formula  functional  enthalpy of mixing ΔH$_{mix}$ from the F-43m end members InSb and GaSb [meV/atom]
CuAu-ordered In$_{0.5}$Ga$_{0.5}$Sb  PBE  15.18